DFT results

rhombohedral SrAl₂As₂O₇ [R32]; DFT-r2SCAN; electron occupation of the 3p subshell per aluminum atom 0.7; band center ε_3p − E_VBM of occupied Al states -3.57 eV; electron occupation of the 4s subshell per arsenic atom 1.3; band center ε_4s − E_VBM of occupied As states -6.56 eV; electron occupation of the 4p subshell per arsenic atom 1.7; band center ε_4p − E_VBM of occupied As states -3.55 eV